Simulation summary

At the r2SCAN+rVV10 level, hexagonal Al3BC3 (space group P63/mmc, no. 194) shows an electron DOS mass of 1.41 m0, an effective electron mass m_n* in the direction of lowest mass of 0.67 m0, a heaviest principal electron mass of 0.75 m0, an energy of the next band above the CBM at the same k-point, relative to the CBM of 0.47 eV, a DOS effective mass m_d* for holes of 2.74 m0 and a hole effective mass in the lightest direction of 0.90 m0. According to r2SCAN+rVV10, trigonal In3PS2 (space group P3m1, no. 156) has an electron DOS mass of 0.14 m0, an effective electron mass m_n* in the direction of lowest mass of 0.09 m0, a heaviest principal electron mass of 0.18 m0, an energy of the next band above the CBM at the same k-point, relative to the CBM of 1.39 eV, a DOS effective mass m_d* for holes of 0.74 m0 and a hole effective mass in the lightest direction of 0.13 m0. At the r2SCAN+rVV10 level, SbI3Cl8 (space group P-1) shows an electron DOS mass of 3.65 m0, an effective electron mass m_n* in the direction of lowest mass of 2.12 m0, a heaviest principal electron mass of 4.84 m0, an energy of the next band above the CBM at the same k-point, relative to the CBM of 0.70 eV, a DOS effective mass m_d* for holes of 5.30 m0 and a hole effective mass in the lightest direction of 1.73 m0. At the r2SCAN+D4 level, 2H-MoSeS (space group P63mc, no. 186) shows an electron DOS mass of 2.20 m0, a minimum interband spacing to the next-higher band over near-edge electron states of 0.00 eV, an effective electron mass m_n* in the direction of lowest mass of 0.63 m0, a heaviest principal electron mass of 0.68 m0, an energy of the next band above the CBM at the same k-point, relative to the CBM of 0.70 eV and a DOS effective mass m_d* for holes of 0.85 m0. According to r²SCAN, triclinic MoTe4Br (space group P-1, no. 2) has an electron DOS mass of 1.20 m0, an effective electron mass m_n* in the direction of lowest mass of 0.25 m0, a heaviest principal electron mass of 1.24 m0, an energy of the next band above the CBM at the same k-point, relative to the CBM of 0.56 eV, a DOS effective mass m_d* for holes of 2.13 m0 and a hole effective mass in the lightest direction of 0.67 m0. According to r²SCAN, orthorhombic NaGe2N3 (space group Cmc21, no. 36) has an electron DOS mass of 0.28 m0, an effective electron mass m_n* in the direction of lowest mass of 0.26 m0, a heaviest principal electron mass of 0.31 m0, an energy of the next band above the CBM at the same k-point, relative to the CBM of 1.98 eV, a DOS effective mass m_d* for holes of 8.09 m0 and a hole effective mass in the lightest direction of 1.69 m0. According to r2SCAN+rVV10, monoclinic RbAg3TeSe (space group C2/m, no. 12) has an electron DOS mass of 0.19 m0, an effective electron mass m_n* in the direction of lowest mass of 0.17 m0, a heaviest principal electron mass of 0.24 m0, an energy of the next band above the CBM at the same k-point, relative to the CBM of 1.17 eV, a DOS effective mass m_d* for holes of 1.66 m0 and a hole effective mass in the lightest direction of 0.16 m0. At the r2SCAN+rVV10 level, rhombohedral TlLuSe2 (space group R-3m, no. 166) shows an electron DOS mass of 2.27 m0, an effective electron mass m_n* in the direction of lowest mass of 0.57 m0, a heaviest principal electron mass of 1.05 m0, an energy of the next band above the CBM at the same k-point, relative to the CBM of 0.32 eV, a DOS effective mass m_d* for holes of 0.31 m0 and a hole effective mass in the lightest direction of 0.15 m0. According to r²SCAN, TlBa2Ta3O10 (space group P4/mmm) has an electron DOS mass of 0.86 m0, an effective electron mass m_n* in the direction of lowest mass of 0.30 m0, an energy of the next band above the CBM at the same k-point, relative to the CBM of 0.67 eV, a DOS effective mass m_d* for holes of 5.39 m0, a hole effective mass in the lightest direction of 1.39 m0 and a hole effective mass in the heaviest direction of 22.16 m0. According to r²SCAN, hexagonal NaSnN (space group P63mc, no. 186) has an electron DOS mass of 0.22 m0, an effective electron mass m_n* in the direction of lowest mass of 0.20 m0, a heaviest principal electron mass of 0.23 m0, an energy of the next band above the CBM at the same k-point, relative to the CBM of 1.52 eV, a DOS effective mass m_d* for holes of 6.37 m0 and a hole effective mass in the lightest direction of 0.55 m0. According to r²SCAN, triclinic KMo2SbO8 (space group P-1, no. 2) has an electron DOS mass of 9.95 m0, an effective electron mass m_n* in the direction of lowest mass of 3.05 m0, an energy of the next band above the CBM at the same k-point, relative to the CBM of 0.35 eV, a DOS effective mass m_d* for holes of 3.20 m0, a hole effective mass in the lightest direction of 0.50 m0 and a hole effective mass in the heaviest direction of 24.61 m0. According to r2SCAN+rVV10, RbMnS2 (space group C2/c) has an electron DOS mass of 2.85 m0, an effective electron mass m_n* in the direction of lowest mass of 0.96 m0, a heaviest principal electron mass of 7.67 m0, an energy of the next band above the CBM at the same k-point, relative to the CBM of 1.95 eV, a DOS effective mass m_d* for holes of 9.86 m0 and a hole effective mass in the lightest direction of 1.14 m0. At the r2SCAN+U level, Mn2In2O7 (space group Fd-3m) shows an electron DOS mass of 0.25 m0, a minimum interband spacing to the next-higher band over near-edge electron states of 1.03 eV, an effective electron mass m_n* in the direction of lowest mass of 0.40 m0, a heaviest principal electron mass of 0.40 m0, an energy of the next band above the CBM at the same k-point, relative to the CBM of 1.10 eV and a DOS effective mass m_d* for holes of 14.25 m0. According to r²SCAN, hexagonal NaSnP (space group P63mc, no. 186) has an electron DOS mass of 1.088 m0, an effective electron mass m_n* in the direction of lowest mass of 0.263 m0, a heaviest principal electron mass of 0.495 m0, an energy of the next band above the CBM at the same k-point, relative to the CBM of 0.99 eV, a DOS effective mass m_d* for holes of 2.714 m0 and a hole effective mass in the lightest direction of 0.18 m0. According to r²SCAN, tetragonal LiMn2CuAs2 (space group P42/nmc, no. 137) has an electron DOS mass of 2.12 m0, an effective electron mass m_n* in the direction of lowest mass of 0.80 m0, a heaviest principal electron mass of 1.70 m0, an energy of the next band above the CBM at the same k-point, relative to the CBM of 0.01 eV, a DOS effective mass m_d* for holes of 2.44 m0 and a hole effective mass in the lightest direction of 0.67 m0. According to r²SCAN, half-Heusler TaFeSb has an electron DOS mass of 0.80 m0, an effective electron mass m_n* in the direction of lowest mass of 0.38 m0, a heaviest principal electron mass of 0.38 m0, an energy of the next band above the CBM at the same k-point, relative to the CBM of 0.36 eV, a DOS effective mass m_d* for holes of 4.00 m0 and a hole effective mass in the lightest direction of 0.99 m0. According to r²SCAN, orthorhombic Cu3VSe2S2 (space group Cmm2, no. 35) has an electron DOS mass of 3.581 m0, an effective electron mass m_n* in the direction of lowest mass of 1.96 m0, a heaviest principal electron mass of 2.35 m0, an energy of the next band above the CBM at the same k-point, relative to the CBM of 0.28 eV, a DOS effective mass m_d* for holes of 1.093 m0 and a hole effective mass in the lightest direction of 0.807 m0. At the r2SCAN+rVV10 level, monoclinic In4TeSe5 (space group Pm, no. 6) shows an electron DOS mass of 0.128 m0, an effective electron mass m_n* in the direction of lowest mass of 0.129 m0, a heaviest principal electron mass of 0.143 m0, an energy of the next band above the CBM at the same k-point, relative to the CBM of 0.57 eV, a DOS effective mass m_d* for holes of 6.06 m0 and a hole effective mass in the lightest direction of 1.002 m0. According to r2SCAN+rVV10, TaSe2Cl2 (space group C2/m) has an electron DOS mass of 3.18 m0, an effective electron mass m_n* in the direction of lowest mass of 0.19 m0, a heaviest principal electron mass of 13.3 m0, an energy of the next band above the CBM at the same k-point, relative to the CBM of 1.67 eV, a DOS effective mass m_d* for holes of 2.59 m0 and a hole effective mass in the lightest direction of 0.67 m0. At the r2SCAN+rVV10 level, rhombohedral YH2Br (space group R-3m, no. 166) shows an electron DOS mass of 2.73 m0, an effective electron mass m_n* in the direction of lowest mass of 0.77 m0, a heaviest principal electron mass of 1.01 m0, an energy of the next band above the CBM at the same k-point, relative to the CBM of 0.79 eV, a DOS effective mass m_d* for holes of 0.70 m0 and a hole effective mass in the lightest direction of 0.19 m0. According to r2SCAN+rVV10, monoclinic InSb2S4Cl (space group C2/m, no. 12) has an electron DOS mass of 1.00 m0, an effective electron mass m_n* in the direction of lowest mass of 0.19 m0, a heaviest principal electron mass of 2.18 m0, an energy of the next band above the CBM at the same k-point, relative to the CBM of 0.29 eV, a DOS effective mass m_d* for holes of 2.04 m0 and a hole effective mass in the lightest direction of 0.93 m0. At the r2SCAN+D4 level, orthorhombic LiCuWSe4 (space group I222, no. 23) shows an electron DOS mass of 1.05 m0, a minimum interband spacing to the next-higher band over near-edge electron states of 0.41 eV, an effective electron mass m_n* in the direction of lowest mass of 0.80 m0, a heaviest principal electron mass of 1.66 m0, an energy of the next band above the CBM at the same k-point, relative to the CBM of 0.46 eV and a DOS effective mass m_d* for holes of 5.20 m0. According to r2SCAN+rVV10, orthorhombic GeAsP (space group Pmc21, no. 26) has an electron DOS mass of 1.63 m0, an effective electron mass m_n* in the direction of lowest mass of 0.28 m0, a heaviest principal electron mass of 1.32 m0, an energy of the next band above the CBM at the same k-point, relative to the CBM of 0.49 eV, a DOS effective mass m_d* for holes of 2.61 m0 and a hole effective mass in the lightest direction of 0.51 m0. At the r2SCAN+rVV10 level, orthorhombic RbAuTe (space group Pmma, no. 51) shows an electron DOS mass of 0.58 m0, an effective electron mass m_n* in the direction of lowest mass of 0.20 m0, a heaviest principal electron mass of 0.87 m0, an energy of the next band above the CBM at the same k-point, relative to the CBM of 1.07 eV, a DOS effective mass m_d* for holes of 0.75 m0 and a hole effective mass in the lightest direction of 0.54 m0. According to r2SCAN+rVV10, tetragonal Li2HgO2 (space group I4/mmm, no. 139) has an electron DOS mass of 1.42 m0, an effective electron mass m_n* in the direction of lowest mass of 0.33 m0, a heaviest principal electron mass of 1.30 m0, an energy of the next band above the CBM at the same k-point, relative to the CBM of 3.29 eV, a DOS effective mass m_d* for holes of 6.21 m0 and a hole effective mass in the lightest direction of 1.40 m0. According to r²SCAN, hexagonal SiI (space group P63/mmc, no. 194) has an electron DOS mass of 0.54 m0, an effective electron mass m_n* in the direction of lowest mass of 0.25 m0, a heaviest principal electron mass of 0.92 m0, an energy of the next band above the CBM at the same k-point, relative to the CBM of 0.11 eV, a DOS effective mass m_d* for holes of 1.45 m0 and a hole effective mass in the lightest direction of 0.82 m0. At the r2SCAN+rVV10 level, BiScO2Br2 (space group Pmma) shows an electron DOS mass of 0.83 m0, an effective electron mass m_n* in the direction of lowest mass of 0.60 m0, a heaviest principal electron mass of 1.42 m0, an energy of the next band above the CBM at the same k-point, relative to the CBM of 0.07 eV, a DOS effective mass m_d* for holes of 3.54 m0 and a hole effective mass in the lightest direction of 0.66 m0. At the r²SCAN level, BiBO3 (space group R-3c) shows an electron DOS mass of 1.84 m0, an effective electron mass m_n* in the direction of lowest mass of 0.79 m0, a heaviest principal electron mass of 1.13 m0, an energy of the next band above the CBM at the same k-point, relative to the CBM of 0.73 eV, a DOS effective mass m_d* for holes of 0.78 m0 and a hole effective mass in the lightest direction of 0.53 m0. At the r2SCAN+D4 level, cubic LiBiS2 (space group Fd-3m, no. 227) shows an electron DOS mass of 2.17 m0, a minimum interband spacing to the next-higher band over near-edge electron states of 0.00 eV, an effective electron mass m_n* in the direction of lowest mass of 0.39 m0, a heaviest principal electron mass of 0.39 m0, an energy of the next band above the CBM at the same k-point, relative to the CBM of 0.00 eV and a DOS effective mass m_d* for holes of 9.02 m0. At the r2SCAN+U level, delafossite AgFeO2 (space group R-3m) shows an electron DOS mass of 1.12 m0, a minimum interband spacing to the next-higher band over near-edge electron states of 0.31 eV, an effective electron mass m_n* in the direction of lowest mass of 0.36 m0, a heaviest principal electron mass of 2.29 m0, an energy of the next band above the CBM at the same k-point, relative to the CBM of 0.54 eV and a DOS effective mass m_d* for holes of 7.23 m0. At the r2SCAN+rVV10 level, TlInS2-III shows an electron DOS mass of 0.49 m0, an effective electron mass m_n* in the direction of lowest mass of 0.30 m0, a heaviest principal electron mass of 0.31 m0, an energy of the next band above the CBM at the same k-point, relative to the CBM of 1.33 eV, a DOS effective mass m_d* for holes of 1.22 m0 and a hole effective mass in the lightest direction of 0.16 m0. At the r²SCAN level, KLiZnO2 (space group C2/m) shows an electron DOS mass of 0.41 m0, an effective electron mass m_n* in the direction of lowest mass of 0.33 m0, a heaviest principal electron mass of 0.51 m0, an energy of the next band above the CBM at the same k-point, relative to the CBM of 2.71 eV, a DOS effective mass m_d* for holes of 4.76 m0 and a hole effective mass in the lightest direction of 1.93 m0.